First-principles data

monoclinic ZrO2(010) between TiN(001) electrodes, N atom (bonded to 5 Ti at 2.03 to 2.20 Å; 2.9 Å from the defect's centre; in the electrode's outer plane) at O on N's site (in the electrode's outer plane) in a stack | LAK ΔSCF on r²SCAN geometries (remark: atoms' shifts narrowly missed their lab check; one small model of the interface; the stack has a lower, rebuilt form; the stack's own moments are left out) | ΔBE (N 1s, same atom, with defect minus without): -0.07 eV